1. wurtzite GaN, Ca-Cd pair (Ca_Ga–Cd_Ga), charge -1, spin 1/2, about Cs symmetry, nucleus: Ga with 4 N at 1.90 to 1.94 Å, 1.9 Å from the atom with the most spin, mean of 2 alike: PBEsol on HSE06 geometries quadrupole coupling eQVzz/h of ⁶⁹Ga 9.26 MHz, net spin on the atom (in its Voronoi cell) -0.001 electrons